Simulation summary

GGA-PBEsol gives Mo at the Σ3 (112) symmetric tilt boundary with a [1-10] tilt axis in fcc copper (solute concentration per unit boundary area: 1.6 nm⁻²) (remark: the same calculation in r2SCAN missed its lab check) a min. E_seg, E(most stable segregation site) − E(most stable site in bulk Cu) of -0.22 eV.

r²SCAN predicts that Pd diffusion along the coincidence interface between Cu (111) and the N-terminated (0001) face of WC-type TaN (4:3 surface unit cells, twist angle 30°, in-plane strain in TaN of -0.6% and -0.6%) (remark: this method missed its lab check; an idealized interface) has an E_seg relative to the most stable bulk Cu site (negative = bound) of -0.02 eV.